Computed values

At the r²SCAN level, the (010) surface of V9Cu (Cmmm) (5.9 Å film) shows a density of electronic states g(E) within roughly 0.2 eV on either side of the Fermi level of 1.258 states/eV per atom. At the r²SCAN+SOC level, the (110) surface plane of Zr5Ti4Ir4 (I4/m) (7.5 Å film) shows a density of electronic states g(E) within roughly 0.2 eV on either side of the Fermi level of 1.115 states/eV per atom.